First-principles data

HfZrO4 [Pc], Ga on Hf's site next to W on Hf's site, polar orthorhombic phase, Hf and Zr in alternate (001) planes, charge 0, spin 1/2, about C1 symmetry, nucleus: Zr with 7 O at 2.06 to 2.27 Å, 3.39 Å from the atom with the most spin / DD-PBE0 on HSE06 geometries (remark: hardly checked against measurements for such a metal; the isotropic part lacks core polarization) / axial ⁹¹Zr hyperfine coupling b (A∥ = a + 2b) -0.77 MHz
monoclinic ZrO₂, Tc_{Zr} center, charge +2, spin 1/2, about C1 symmetry, nucleus: Zr with 7 O at 2.04 to 2.27 Å, 3.44 Å from the atom with the most spin / PBEsol on HSE06 geometries (remark: hardly checked against measurements for such a metal; the isotropic part lacks core polarization) / axial ⁹¹Zr hyperfine coupling b (A∥ = a + 2b) -2.21 MHz